Computed values

methylated amorphous SiO2 (a model of SiOCH), with 2.8 Si-CH3 and 1.4 OH per nm², carrying the product of O-H* + Ru(dmbd)(CO)3 → O-Ru(CO)3(dmbd·H)*, H2 adsorbed, 1.45 nm² cell by HSE06-D3(BJ)//r2SCAN+rVV10 (remark: not checked against measurements; one patch of a glass that a learned potential made; the slab may have a lower form) => E_ads of the molecule (negative = bound) -0.08 eV